At the r2SCAN+rVV10 level, the reaction O-H* + AlMe3 → O-AlMe2* + CH4 (first ligand exchange) on Si(100)-(2×1), with one OH and one H on each dimer, and every OH on the same side of the row (1.18 nm² cell) (remark: this method missed its lab check on barriers) shows an Ea (from the adsorbed state) of 0.67 eV, a barrier height measured from the separated reactants of -0.67 eV and a reverse barrier height measured from the adsorbed product state of 1.93 eV. At the r2SCAN+rVV10 level, the etch step (*O)2SiF2 + MeOH(g) → (*O)SiF2(OCH3) + *OH (MeOH breaking the Si-O back bond) on SiO2(0001) (α-quartz, 9.7 geminal SiOH/nm²) (1.44 nm² surface cell) (remark: this method missed its lab check on barriers; a higher saddle may lie on the way) shows an energy barrier from the adsorbed reactants to the transition state of 1.27 eV, an energy of the transition state with respect to the infinitely separated reactants of 0.43 eV and an activation energy of the reverse reaction of 0.75 eV. According to rev-vdW-DF2//r2SCAN+rVV10, the reaction SiH3* + H* → SiH2* + H2(g) (elimination from an adsorbed fragment; the group's H leaves with the other site's H) at the two atoms of one dimer (Ge-SiH3 and Ge-H) on otherwise hydrogen-terminated Si(001) 2x1 surface (2.36 nm² surface cell) (remark: not checked against measurements; a spin crossing wasn't calculated) has an E_act of 2.22 eV and an Ea,overall incl. desorption (largest energy increase from any state to a later one) of 2.26 eV. According to r2SCAN+rVV10, the reaction Ge-H* + SiMe3(NMe2) → Ge-SiMe3* + HNMe2 (ligand exchange on a hydrogen-ended surface) on Ge(100)-(2×1)-H with singly H-terminated dimer atoms (1.28 nm² surface cell) (remark: not checked against measurements) has an activation barrier from the adsorbed state of 0.82 eV, an ETS − E(separated reactants) of 0.37 eV, a reverse reaction barrier relative to the adsorbed product state of 0.77 eV and an Ea,overall incl. desorption (largest energy increase from any state to a later one) of 0.82 eV. According to r2SCAN+rVV10, the etch step *NH + HCl(g) → Cl (on 1 Si) + *NH-H (HCl splitting its H-Cl bond; once the site has reacted with 1 HCl) on bare β-Si3N4(0001) (1.50 nm² cell) (remark: not checked against measurements; no saddle was found; the surface is metastable, as it has a lower form) has an activation energy barrier with the start of the path taken as zero of 0.00 eV.